{"compound": "TiSn2Se6", "system": "2D sheet, ε = +3% along the shortest lattice translation, zero transverse strain", "method": "hybrid DFT (HSE06)", "calculated smallest direct gap [eV]": 1.308}
{"compound": "Sc3InN4", "space_group": "Pmmm", "method": "r2SCAN0", "calculated smallest direct gap [eV]": 2.796}
{"compound": "GeSiO4", "space_group": "P21", "system": "biaxially strained by +3% in the (001) plane, cell otherwise fixed", "method": "HSE06@PBE", "calculated smallest direct gap [eV]": 6.220}
{"compound": "NaLiO", "space_group": "P63/mmc", "method": "GW (G₀W₀@PBE)", "calculated smallest direct gap [eV]": 5.848}
{"compound": "InGaPAs", "space_group": "R3m", "system": "+0.75% strain applied along the [0001] axis", "method": "DFT (r2SCAN)", "calculated smallest direct gap [eV]": 0.258}
{"compound": "InScSTe2", "system": "2D sheet, +1% in-plane biaxial strain", "method": "DFT (LDA)", "calculated smallest direct gap [eV]": 1.175}
{"compound": "CsTlCl3 (cesium thallium trichloride)", "space_group": "Fm-3m", "system": "-3% (001) biaxial strain", "method": "DFT (PBE)", "calculated smallest direct gap [eV]": 1.367}
{"compound": "wurtzite CdO", "space_group": "P63mc", "method": "HSEsol", "calculated smallest direct gap [eV]": 0.975, "lab value": "CdO (rocksalt, Fm-3m): smallest direct gap = 2.3 eV (optical band gap)"}